Mo(110) under a methylated silica monolayer that faces it with 4 metal-bound oxygens per Si8O12 cell, a model of a low-k dielectric | RPBE+D4 (remark: not checked against measurements; an idealized interface; its dispersion energy is unsure) | energy gained as the hydroxylated monolayer bonds to the metal and releases H2 (positive if favorable) 1.26 J/m²
Cu3Au-type Ir3Ta, r2SCAN structure | LAK + Boltzmann transport with a constant mean free path (remark: not checked against measurements) | transverse orbital magnetoresistance Δρ/ρ at Bλ = 100 T nm (averaged over three axes) 0.28 % | transverse orbital magnetoresistance Δρ/ρ at Bλ = 1000 T nm (averaged over three axes) 22 % | relative resistivity change from orbital motion in a longitudinal magnetic field, averaged over three axes at Bℓ = 100 T nm 0.029 % | relative resistivity change from orbital motion in a longitudinal magnetic field, averaged over three axes at Bℓ = 1000 T nm 0.68 %
In2Sr4N (I41/amd), r2SCAN structure | r2SCAN with spin–orbit coupling + Boltzmann transport with a constant mean free path (remark: the same calculation in r2SCAN missed its lab check; so anisotropic that a polycrystal's value can lie far from the mean) | weak-field ordinary Hall coefficient at 295 K with the magnetic field along the a axis 15.7 ×10⁻¹⁰ m³/C | low-field ordinary Hall coeff. (295 K, B ∥ c, n-type negative) 9.33 ×10⁻¹⁰ m³/C | directional mean of the ordinary Hall coefficient for ω_cτ ≪ 1 at 295 K (R_H < 0 for electrons) 13.6 ×10⁻¹⁰ m³/C
bare wurtzite ZnO(10-10), recoil ejection of O from the surface, kick along the outward normal to the O atom, which has 3 O-Zn bonds to the surface and is outermost, 1.34 nm² cell at 0 K, one trajectory after a recoil of 7.07 eV | r2SCAN molecular dynamics | elevation of O relative to its starting height at an elapsed time of 5.95 fs 0.54 Å | elevation of O relative to its starting height at an elapsed time of 12.71 fs 1.07 Å | elevation of O relative to its starting height at an elapsed time of 19.88 fs 1.50 Å | elevation of O relative to its starting height at an elapsed time of 30.82 fs 2.01 Å | elevation of O relative to its starting height at an elapsed time of 43.82 fs 2.50 Å | elevation of O relative to its starting height at an elapsed time of 61.75 fs 3.03 Å
amorphous InGaZnO4 of low density (5.53 g/cm³), O atom (bonded to 2 In and 2 Zn; 3.74 Å from the defect) at an O vacancy holding two H (charge +2; as one H on metal and a hydroxyl; the missing O was bonded to 4 In; nearest metals In at 2.3 Å, In at 2.3 Å, In at 2.3 Å, In at 2.6 Å and Ga at 3.6 Å) | LAK on r2SCAN geometries (remark: such values missed their lab check; a learned potential made the glass) | ¹⁷O QCC (C_Q) 1.02 MHz
zinc- and tantalum-codoped wurtzite GaN, with 8.33% and 4.17% of cation sites occupied, respectively, stress-free, one quasi-random Ga42Zn4Ta2N48 cell | HSE06 hybrid DFT (remark: not checked against measurements) | lattice constant a 3.204 Å | unit-cell parameter c 5.197 Å
perovskite SrTiO3:La,Al (1 La_Sr + 1 Al_Ti per 4 f.u.), lowest arrangement found, (001) film at +2% biaxial strain, space group P1, pseudocubic axes a ≤ b, single domain at 0 K and fixed strain | DFT (PBEsol) (remark: the same calculation in r2SCAN+rVV10 missed its lab check; a very soft mode makes the permittivity uncertain normal to the film; functionals disagree on how polar it is; for one orientation of the dopants; the cell is polar, so this may be a frozen ferroelectric's response; omits the quantum motion that keeps real SrTiO3 non-polar) | average static dielectric constant 98.4 | zero-frequency dielectric constant for E ⊥ film plane 55.5 | static κ along the a axis 118 | static dielectric constant along b 122 | c-axis static dielectric constant 55.5
bare CoSi2(111), ending in a Si-Co-Si trilayer, Cl atom (in Cl2In; bonded to In) of reacted InCl3 (split into Cl2In (on Co and Si) and Cl (on Co and Si)), coverage 0.91 per nm² | r2SCAN ΔSCF on r2SCAN+rVV10 geometries (remark: its lab check passed, but had no case like this; other products may be lower; a charge-transfer final state, so the main line may lie higher) | Cl 2p3/2 binding energy (referenced to the Fermi level, calibrated to one measured line) 198.33 eV
gas-phase dissociation V(OMe)4 → V(OMe)3 + OCH3 | B2GP-PLYP-D3(BJ)//ωB97X-D3(BJ) (remark: not checked against measurements) | bond cleavage energy at 0 K 3.72 eV
wz-GaN with a cation-site Sc concentration of 25%, (0001) film at -2% biaxial strain, one quasi-random Ga36Sc12N48 cell, single domain | r2SCAN+rVV10 | clamped-ion e33 -0.99 C m⁻² | ionic contribution to the piezoelectric coefficient e33 1.97 C m⁻² | clamped-ion C33 411 GPa
α-cristobalite SiO2(101) with 4.9 single silanols per nm², etch step (*O)3Si(OCH3) + HCl(g) → (*O)3SiCl + CH3OH(g) (HCl replacing OCH3), 1.63 nm² cell | transition-state theory on HSE06-D3(BJ)//r2SCAN+rVV10 with a CCSD(T) cluster correction (remark: r2SCAN+rVV10 missed its lab check on barriers) | log₁₀ of the barrier-crossing rate (s⁻¹ per free site) from the gas phase at 25 °C and 1 Torr -16.0 | log₁₀ of the barrier-crossing rate (s⁻¹ per free site) from the gas phase at 250 °C and 1 Torr -8.4 | log₁₀ of the barrier-crossing rate (s⁻¹ per free site) from the gas phase at 600 °C and 1 Torr -4.3 | log₁₀ of the surface reaction rate constant k (s⁻¹) from the adsorbed state at 25 °C -11.6 | log₁₀ of the surface reaction rate constant k (s⁻¹) from the adsorbed state at 250 °C -1.4 | log₁₀ of the surface reaction rate constant k (s⁻¹) from the adsorbed state at 600 °C 3.9
Lu-substituted m-phase ZrO2 (P21/c) with a Lu cation fraction of 12.5% and a compensating O-vacancy fraction of 3.12%, stress-free, one quasi-random Zr28Lu4O62 cell | HSE06 hybrid DFT | mean static k value at fixed strain 18.5 | smallest eigenvalue of the static ε_r tensor at zero strain change 16.0 | intermediate principal component of the static permittivity tensor (clamped) 19.5 | maximum principal value of the clamped static dielectric tensor (constant strain) 20.0
the reaction Mo((CH3)3CN)2(N(CH3)2)2* → Mo(CH3C(CH2)(CH3)N)((CH3)3CN)(N(CH3)2)2* + H* on Mo(110) precovered with 4.6 O per nm², 1.75 nm² cell | r2SCAN+rVV10//rev-vdW-DF2 (remark: the same calculation in rev-vdW-DF2 missed its lab check on clean surfaces' barriers) | transition-state energy relative to the adsorbed reactant 1.13 eV | energy of the activated complex relative to the reactant in the gas phase -3.59 eV | change in apparent activation energy relative to the clean surface, both measured from the gas phase 0.89 eV
free pair of neutral molybdenum and bismuth atoms, lowest electronic state found, relative to the separate atoms | scalar-relativistic MP2 (remark: not checked against measurements) | interatomic potential at 1.1 Å 199.1 eV
amorphous Si3N4 film surface with NH2 and NH site densities of 4.3 and 4.3 nm⁻², respectively, reaction C5H7O2* + H2O → Hacac + OH* at a full inhibitor layer of acetylacetone (enol) (bound by Hacac + NH2* → C5H7O2* + NH3; 3.4 per nm²), 1.16 nm² cell, gas at 10 Pa | transition-state theory on ωB97M-V//r2SCAN+rVV10 (remark: r2SCAN+rVV10 missed its lab check on layers' densities and losses; a higher saddle may lie on the way; its edge-sharing tetrahedra may be unusually reactive; one patch of a glass that a learned potential made; the loss may only thin the layer; the slab has a lower form) | log10 of the site-normalized net reaction rate in s⁻¹ at 150 °C, with competing channels neglected -8.8 | log10 of the site-normalized net reaction rate in s⁻¹ at 250 °C, with competing channels neglected -7.2 | log10 of the site-normalized net reaction rate in s⁻¹ at 350 °C, with competing channels neglected -6.0 | log10 of the site-normalized net reaction rate in s⁻¹ at 450 °C, with competing channels neglected -5.2
amorphous In-Zn oxide (In:Zn = 5:1), O atom (bonded to 2 In and 2 Zn; 3.70 Å from the defect) at interstitial H (charge +1; as a hydroxyl; nearest metals In at 2.4 Å, Zn at 2.5 Å, In at 2.6 Å, Zn at 2.9 Å and In at 3.2 Å) | r2SCAN meta-GGA (remark: such values missed their lab check; a learned potential made the glass) | ¹⁷O QCC (C_Q) 3.18 MHz | asymmetry η_Q of the quadrupole coupling tensor 0.63
α-aluminum oxide (R-3c), complex of a nitrogen-for-oxygen substitution and a nitrogen-for-oxygen substitution (NO–NO), charge -1, spin 1/2, about C1 symmetry, nucleus: N with 4 Al at 1.84 to 1.99 Å, part of the defect, 2.61 Å from the atom with the most spin | r2SCAN on HSE06 geometries (remark: in a test radical the isotropic part was over 25% off the all-electron value) | ¹⁴N isotropic hyperfine coupling constant 24.7 MHz | ¹⁴N dipolar HFCC A_dip (A∥ = A_iso + 2A_dip) 14.0 MHz
adsorbed SiH3CH3 on Si-terminated tetragonal WSi2(112) | optB88-vdW//rev-vdW-DF2 (remark: the same calculation in rev-vdW-DF2 missed its lab check on binding energies) | G_ads (harmonic), 10 Pa, 200 °C 0.66 eV | G_ads (harmonic), 10 Pa, 300 °C 0.86 eV | G_ads (harmonic), 10 Pa, 400 °C 1.06 eV
Cp adsorbed on Ru(10-15) | optB88-vdW//rev-vdW-DF2 (remark: the same calculation in rev-vdW-DF2 missed its lab check) | formation energy (reference species: CH4(g), H2(g)) 3.41 eV
diamond-cubic germanium (Fd-3m), interstitial zinc (Zn_i), with the pure elements as reservoirs | HSE06 hybrid DFT (remark: an unsure finite-size correction; a lower state may be missing; not checked against measurements) | defect formation energy with E_F halfway between the VBM and CBM 2.62 eV | q minimizing the formation energy E_f(q) at E_F = E_g/2 above the VBM 1 e | formation energy (charge +2, Fermi level at VBM) 2.13 eV | formation energy (charge +1, Fermi level at VBM) 2.24 eV | formation energy (charge 0, Fermi level at VBM) 2.71 eV
H:Si0.5Ge0.5(100)-(2×1) with both atoms of every dimer singly H-terminated, C atom (bonded to 3 H and N; one of 2 alike) of intact adsorbed 1,3-dimethylimidazol-2-ylidene, coverage 0.82 per nm² | r2SCAN+rVV10 (remark: one random arrangement of the alloy; at best metastable, as a reacted form is lower; a bond of the surface opens) | d_C-H 1.09 Å | d_C-N 1.46 Å | vertical position with respect to the top non-H surface atom prior to adsorption 1.9 Å
gaseous InMe2(SiH3) | PBE0-D3(BJ) | r(In-C) between the central atom and the ligand 2.164 Å | r(In-Si) between the central atom and the ligand 2.586 Å | partial charge on the central In from IAO population analysis 0.80 e | net atomic charge of the central indium atom by Bader partitioning 0.99 e
bare (010) surface of NiSi (space group Pnma, b < a and b < c), I atom (in I2Si; bonded to Si, and to Ni of the surface; one of 2 alike) of reacted SiI4 (split into I2Si (on Ni and Si) and 2 × I (on Ni and Si)), coverage 0.89 per nm² | r2SCAN+rVV10 (remark: the thin slab distorts; the surface is metastable, as it has a lower form; other products may be lower) | d_I-Si 2.59 Å | adsorbate–substrate bond distance d(I–Ni) 2.73 Å | vertical position with respect to the top non-H surface atom prior to adsorption 2.7 Å
V3GeC (Cmcm), r2SCAN structure, axes a < c < b | r2SCAN with spin–orbit coupling | specific Sharvin conductance, (001) plane 0.607 ×10¹⁵ S/m² | specific Sharvin conductance, (100) plane 0.361 ×10¹⁵ S/m² | specific Sharvin conductance, (010) plane 0.389 ×10¹⁵ S/m² | specific Sharvin conductance, (110) plane 0.366 ×10¹⁵ S/m² | specific Sharvin conductance, (101) plane 0.437 ×10¹⁵ S/m² | specific Sharvin conductance, (011) plane 0.581 ×10¹⁵ S/m²